Simulation summary

Formula, Case, Theory, Remark, "lg of the uptake rate on TiN(100) relative to that on Si3N4, at 150 °C", "lg of the uptake rate on TiN(100) relative to that on Si3N4, at 250 °C", "lg of the uptake rate on TiN(100) relative to that on Si3N4, at 350 °C"
"clean TiN(100) versus NH2/NH-terminated amorphous Si3N4 (4.3 and 4.3 nm⁻², respectively)", "initial uptake of tricarbonyl(trimethylenemethane)ruthenium after the inhibitor butyltrihydroxysilane (100 Pa; a full layer wherever it stays), p_precursor = 10 Pa", transition-state theory on optB88-vdW//r2SCAN+rVV10 (no better than guessing on published processes), "r2SCAN+rVV10 missed its lab check on sticking probabilities; first steps on ideal surfaces, not a film's selectivity; one patch of a glass that a learned potential made; the slab has a lower form; this approach missed its lab check on selectivity; uptake on Si3N4 is rough; uptake on TiN(100) may be too low", -79.7, -64.9, -54.8